{"formula": "YIr2 (100) (Fd-3m) grown on CoAsS (010) (Pca2_1)", "xc": "r²SCAN+rVV10", "remark": "this method failed a lab check: work of separation", "separation work [J m-2]": 2.58}
{"formula": "CuRhO2 (10-14) (R-3m)/CdTe (110) (F-43m) interface", "xc": "r²SCAN+rVV10 with HSE06 band edges", "VBO (film − the substrate) [eV]": -1.05, "CBO (film − the substrate) [eV]": -0.05}